DFT results

| crystal | space group | system | method | γ$_{surf}$ [J m⁻²] |
|---|---|---|---|---|
| HfZr2O | Pnna | (001) surface | r²SCAN | 2.0 |